Simulation summary

At the PBE0-D3(BJ)//ωB97X-D3(BJ) level, the pre-reactive complex for the oxidative addition reaction Mo(CH$_{2}$CHCHCH$_{2}$)$_{2}$ + Si$_{2}$H$_{6}$ → Mo(CH$_{2}$CHCHCH$_{2}$)$_{2}$(SiH$_{3}$)$_{2}$ in the gas phase (triplet) (remark: not checked against measurements) shows a H − H(separated reactants) at 298 K of -55.1 kJ/mol.